DFT results

Ac2Po3S2 in Cmcm, #63 | DFT (r2SCAN) | B0: 39 GPa
Y5RhAu9 in I4, #79 | DFT (r2SCAN) | minimum over directions of the r2SCAN phonon-limited resistivity ρ at 300 K: 15.51 μΩ cm | ratio of the largest to the smallest principal resistivity calculated with r2SCAN: 1.14 | Ziman resistivity ρe-ph at T = 77 K (r²SCAN): 3.53 μΩ cm | temperature coefficient of the phonon-limited resistivity at 300 K in r2SCAN: 0.345 % per K | τ_Drude (300 K, r2SCAN): 19.2 fs | ħω_p (r²SCAN): 3.89 eV